HISS gives a Ge3≡Ge• dangling bond near the GeO2/Ge(001) interface (0.9 Å into the Ge from interface 1, total charge 0, reaction: Ge-Cl + H2O → Ge-OH + HCl) (remark: one path at one site in one model; the products have a lower arrangement; not checked against measurements) an energy of the transition state relative to the final state of 0.27 eV and a reaction energy of 0.74 eV.
r2SCAN+rVV10 predicts that the etch step (*N)2(*NH)SiF + HF(g) + NH3(g) → (*N)(*NH)SiF2 + *NH + NH3(g) (HF breaking the Si-N back bond (to *N), with NH3 as the proton's relay) on β-Si3N4(0001) with 6.0 NH2 and 6.0 NH per nm² (1.50 nm² cell) (remark: this method missed its lab check on barriers; a higher saddle may lie on the way; the saddle covers only a later part of the step; the saddle covers only part of the step) has a reverse activation energy from the adsorbed products of 0.21 eV.
rev-vdW-DF2//r2SCAN+rVV10 gives the etch step *Hf + *OH + HF(g) + NH3(g) → *Hf-F + H2O(g) + NH3(g) (HF turning OH into H2O, with NH3 as the proton's relay) on aminated m-HfO2(001) with 3.8 bridging NH2 and 3.8 bridging OH per nm² (A = 1.06 nm² per surface cell) (remark: not checked against measurements; other bonds change too; the barrier may be largely the molecule's release from another site; the path doesn't form the gaseous product; the surface is metastable, as it has a lower form) a reverse activation energy from the adsorbed products of 0.49 eV.
r2SCAN+rVV10 gives the reaction O-Sb(NMe2)2* + H2O → O-Sb(NMe2)(OH)* + HNMe2 (co-reactant's ligand exchange; following O-H* + Sb(NMe2)3 → O-Sb(NMe2)2* + HNMe2; the grafted Sb is bonded to one O of the surface) on hydroxylated α-cristobalite SiO2(101) with 4.9 single silanols per nm² (lateral cell area of 1.63 nm²) (remark: this method missed its lab check on barriers; a higher saddle may lie on the way; other bonds change too; the saddle covers only a later part of the step; the saddle covers only part of the step) a reverse activation energy from the adsorbed products of 0.37 eV.
HISS predicts that an O vacancy near the interface of SiO2 on the polar faces of 4H-SiC (2.6 Å into the amorphous SiO2 from interface 2, the C face, (000-1), of 4H-SiC against SiO2, total charge 0, reaction: Si-Si + H2O → Si-OH + H-Si) (remark: one path at one site in one model; an end point may not be fully relaxed; the top is that of the reactants' approach, before the bond breaks; the bond breaks after this top; not checked against measurements) has an energy of the transition state relative to the final state of 3.20 eV.
r2SCAN+rVV10 gives an O vacancy near the interface of SiO2 on polar Al0.25Ga0.75N surfaces (1.1 Å into the amorphous SiO2 from interface 2, the N face, (000-1), of Al0.25Ga0.75N against SiO2, total charge 0, reaction: Si-Si + H2O → Si-OH + H-Si) (remark: one path at one site in one model; the bonds that change differ from those named; an end point may not be fully relaxed; more than one step, with one saddle converged; the path dips below its end; not checked against measurements) an energy of the transition state relative to the final state of 1.55 eV.